Crystal & Functional & Remark & Interlayer adhesion energy [meV/Å^2] & Interface spacing [Å] & Interlayer dipole step [eV] \\
\hline
WSSe on Mo0.75W0.25Te2 & r²SCAN+rVV10 & - & 17.46 & 3.746 & 0.011 \\
WSi2N4 on MoSi2N4 & r²SCAN+rVV10 & - & 22.64 & 3.217 & -0.001 \\
MoSTe/MoxW1−xS2 (x = 0.25) van der Waals heterostructure & r²SCAN+rVV10 & - & 17.97 & 3.706 & -0.094 \\
SnS/WSi2N4 van der Waals heterostructure & r²SCAN+rVV10 & - & 17.82 & 3.424 & 0.226 \\
SiH/HfNCl van der Waals heterostructure & r²SCAN+rVV10 & - & 8.34 & 2.664 & 0.037 \\
GaGeTe/PtSeS van der Waals heterostructure & r²SCAN+rVV10 & - & 13.69 & 3.588 & -0.229 \\
In2Se3-oct on GeSe & r²SCAN+rVV10 & unreliable, as it has next to no gap & 17.96 & 3.302 & 0.639 \\
MoxW1−xS2 (x = 0.25)/WTeSe van der Waals heterostructure & r²SCAN+rVV10 & - & 17.73 & 3.477 & 0.009 \\
MoxW1−xS2 (x = 0.25)/HfS2 van der Waals heterostructure & r²SCAN+rVV10 & - & 15.91 & 3.336 & -0.036 \\
PtSe2/InSe van der Waals heterostructure & r²SCAN+rVV10 & - & 12.91 & 3.467 & 0.02 \\
BiTeBr on WSi2N4 & r²SCAN+rVV10 & - & 13.95 & 3.356 & 0.074 \\
MoSSe on WSi2N4 & r²SCAN+rVV10 & - & 19.16 & 3.40 & 0.146 \\